Computed values

| Crystal | Symmetry | Functional | Remark | Effective mass of electrons [m₀] |
|---|---|---|---|---|
| Mg3ZnGe4As8 | P1 | r2SCAN | - | 0.10 |
| BeMgSn2As4 | I-4 | r2SCAN | doubtful | 0.09 |
| NaAg3HfS4 | P-43m | MVS | - | 0.39 |
| Pb4Zn2Se3Te3 | Cm | AM05 | - | 0.52 |
| Ga2Al2BAs5 | R3m | r²SCAN+rVV10 | - | 0.10 |
| K2InF5 | P4/mmm | HSE06 | - | 0.62 |
| Na2Li2TiO4 | C2/m | r2SCAN | doubtful | 1.90 |
| CaSbAsO6 | P312 | HSE06 | - | 0.42 |
| Sr3CaS3O | Amm2 | MS-PBEl | - | 0.58 |
| LiCuAl2SeTe3 | P1 | LDA | - | 0.15 |
| Zn2AlBiO6 | R3 | HSE06 | - | 0.30 |
| Hf2Se4Br3Cl | P1 | r²SCAN+D3(BJ) | doubtful | 1.50 |
| LaHBrI | P6_3mc | r²SCAN+D3(BJ) | - | 1.77 |
| Ag2HgSiS2Te2 | Fmm2 | HSE06 | doubtful | 0.16 |
| BaSrY4O8 | F-43m | GAM | - | 0.45 |
| BeCdSi2P4 | I-4 | r2SCAN | - | 0.35 |
| CuSiAsS | R3m | r2SCAN | - | 0.25 |
| RbCN | Pmmn | AK13 | - | 1.83 |
| Ga4AlAsP4 | R3m | SOGGA | - | 0.36 |
| ordered GaSe0.75S1.25 | P1 | MS0 | - | 0.32 |
| Rb2SCl4IBr | I4mm | r2SCAN | - | 0.43 |
| LuAl2Ga2N5 | R3m | r2SCAN | - | 0.25 |
| Pb2GeO4 | P1 | LDA | - | 0.60 |
| Zn6S3Se2Te | P3m1 | HSE06 | - | 0.17 |
| B4PAs2Sb | Pmm2 | r2SCAN | - | 0.31 |
| MgSeO4 | I-4 | LDA | - | 0.65 |
| LaBiAl2O6 | R3 | PBEsol | - | 0.35 |
| Ca3NF3 | Pm-3m | PBEsol | - | 0.47 |
| ordered NaBr0.2I0.8 | I4/mmm | PBEsol+D3(BJ) | - | 0.28 |
| PbCaF4 | P4/mmm | WC | doubtful | 0.87 |
| BaWS4 | I4_1/a | LDA | - | 2.00 |
| Be3Mg2CdSe6 | C2 | TM | - | 0.23 |